According to r²SCAN, a sulfur divacancy (V(S)–V(S)) in cubic ZnS (defect charge of 0) has an average Bader charge of 2 S atoms 4.8 Å from the defect center of -0.94 e, an atoms-in-molecules (AIM) charge of one sulfur atom 5.2 Å from the defect's center of -0.93 e and an atoms-in-molecules (AIM) charge of one sulfur atom 6.0 Å from the defect's center of -0.94 e.
According to r²SCAN on r²SCAN+rVV10 geometries, an S atom (in F4S, which has no bond to the surface; bonded to 4 F) of reacted SF6 (split into F4S (with no bond to the surface) and 2 × F (on Si)) on Si0.5Ge0.5(100), with OH on each dimer's Si and H on its Ge, on alternate sides of the row (coverage 0.82 per nm²) (remark: one random arrangement of the alloy; other products may be lower) has a S Bader charge (ground state) of 2.60 e.
At the r²SCAN level, a complex of substitutional S on the P site and antisite P on the In sublattice (S(P)–P(In)) in zinc-blende InP (charge +1, atom: S with 3 In at 2.52 Å and 1 P at 3.16 Å, part of the defect) shows a net Bader charge on S in the ground state of -0.86 e.
According to r²SCAN on r²SCAN+rVV10 geometries, an S atom (in ClOS; bonded to O and Cl, and to O of the surface) of reacted SOCl2 (split into ClOS (on O and Zr) and Cl (on Zr)) on bare monoclinic ZrO2(-111) (coverage 0.75 per nm²) (remark: other products may be lower) has a S Bader charge (ground state) of 2.24 e.
According to r²SCAN on r²SCAN+rVV10 geometries, an S atom (in a molecule with no bond to the surface; bonded to H and C; accepting an H bond from O, donating an H bond to O) of intact adsorbed HexSH on hydroxylated α-Al2O3(0001), with 15.3 bridging OH per nm² (coverage 0.73 per nm²) has a S Bader charge (ground state) of -0.11 e, a Bader atomic charge q(S) in the core-hole final state, hole charge counted of -0.08 e and a change in adsorbate Bader electron population from the ground state to the core-hole state (overestimates electron transfer) of 0.12.